We ran DFT-LDA on the gallium aluminum oxide Ga2Al3O8 [C2/m, monoclinic] (remark: doubtful: it includes the strain energy of another functional's geometry) and found that its formation enthalpy is -2.8 eV/atom. When K3Lu3S5Se [P31m, trigonal] is calculated with DFT (PBEsol), the average high-frequency dielectric constant is 5.183, the isotropically averaged refractive index n(λ → ∞) is 2.277 and the signed birefringence (n_ε − n_ω) is -0.309. We ran DFT (PBEsol) on the molybdenum tungsten titanium silicide MoWTi2Si4 [Pmm2, orthorhombic] and found that its formation enthalpy is -0.4 eV/atom. We ran MACE-MPA-0 (machine-learned potential) on the yttrium manganese gallium carbide YMn2Ga2C [P4/mmm, tetragonal] (-3% uniaxial strain along [100]) (remark: without LO-TO splitting) and found that its highest Γ-point phonon frequency is 543 cm-1. We ran DFT-LDA on V3Cu [Cmmm] (at 5 GPa) and found that its lowest optical phonon frequency at Γ (imaginary shown as negative) is 100.9 cm-1. When the Ti-Nb-Ru compound TiNbRu2 [P4/mmm, tetragonal] (+1.2% shear strain between [100] and [001]) is calculated with r2SCAN meta-GGA, the average nearest-neighbor distance ⟨d_NN⟩ is 2.682 Å, the d_min(Ru–first shell) is 2.682 Å and the largest Ru–ligand distance in the first coordination shell is 2.713 Å. We ran HSE06 hybrid DFT on Cd2Hg2SSe3 [Pm] and found that its hole conductivity effective mass (directional harmonic mean) is 0.203 m₀ and its Cd4SSe3–Hg4SSe3 mixing energy (Pm endmembers as reference) is 1.051 meV per atom. We ran DFT (PBEsol) on the Mn-Rh-Ga compound MnRh2Ga [Fm-3m, cubic] (-1.5% uniaxial strain along [001]) and found that its density of states N(E) averaged over approximately E_F ± 0.2 eV is 0.615 states/eV per atom, its ⟨v_F⟩ is 2.185 10⁵ m/s, its spin polarization near the Fermi level is 86.99 %, its largest on-site spin moment is 3.402 μB, its E(ε) − E(0) is 1.852 meV per atom and its σ_uniaxial (tensile > 0) is -2.957 GPa. When CaTaNO2 [P4mm] is calculated with MS0 (remark: doubtful), the hole conductivity effective mass (directional harmonic mean) is 0.887 m₀. We ran EAM (force field) on the Co-Cu compound Co7Cu [Fm-3m, cubic] and found that its longitudinal sound speed in the polycrystalline material is 5.366 km/s, its aggregate shear-wave velocity V_S is 2.635 km/s and its elastic Debye temperature θ_D is 393.4 K. We ran GLLB-SC on CdPbSSe [P3m1, trigonal] and found that its hole conductivity effective mass (directional harmonic mean) is 0.922 m₀. We ran DFT (PBEsol) on zirconia [C2/m, monoclinic] and found that its highest Gamma-point phonon wavenumber of the calculated cell is 804.7 cm-1. We ran DFT (PBEsol) on the mercury indium aluminum chloride Hg2InAlCl4 [Cm, monoclinic] (remark: doubtful) and found that its average electron effective mass is 0.61 m₀. We ran SG4 on the cesium lutetium oxide CsLuO2 [R-3m, rhombohedral] and found that its average electron effective mass is 0.43 m₀. When Au2BaP6Si4Sr [Pm, monoclinic] is calculated with HSE06 hybrid DFT, the crystallographic density D_x is 4.739 g/cc, the average nearest-neighbor distance ⟨d_NN⟩ is 2.416 Å, the lattice parameter a is 4.696 Å, the unit-cell parameter b is 10.42 Å, the unit cell dimension c is 6.881 Å and the β (conventional cell) is 107.4 °. We ran AM05 on BaCa2Nb2O9Sr [P-3m1, trigonal] and found that its average volume per atom is 16 Å³/atom. We ran r2SCAN+rVV10 on Mo2S2Se4Ta [P3m1, trigonal] (remark: without LO-TO splitting) and found that its highest Γ-point phonon frequency is 379 cm-1. We ran DFT (PBEsol) on BaMnOS [P21/m, monoclinic] (on the lattice of BaCoSO) and found that its magnetization M is 0.0 μ_B/atom. We ran DFT (PBEsol) on SSeSr2 [R-3m, rhombohedral] and found that its energy per atom referenced to the P4/mmm structure is -8.73 meV per atom. We ran DFT (PBEsol) on the nickel silver silicide NiAg2Si [I4/mmm, tetragonal] and found that its formation enthalpy is 0.1 eV/atom. When the barium magnesium selenide Ba3MgSe4 [Pm-3m, cubic] is calculated with WC (remark: doubtful: it includes the strain energy of another functional's geometry), the formation enthalpy is -1.7 eV/atom. We ran HSE06 hybrid DFT on the titanium iron boride Ti2FeB6 [R-3m, rhombohedral] and found that its calculated band gap is 0.0 eV. As measured, NiAl (Pm-3m) has a formation enthalpy of -121 kJ/mol. We ran HSE06 hybrid DFT on nickel monoaluminide [Pmmn, orthorhombic] (remark: doubtful: it includes the strain energy of another functional's geometry) and found that its formation enthalpy is -0.7 eV/atom. We ran r2SCAN meta-GGA on S2Se3TeZn6 [P1, triclinic] and found that its average high-frequency dielectric constant is 6.372 and its isotropically averaged refractive index n(λ → ∞) is 2.524.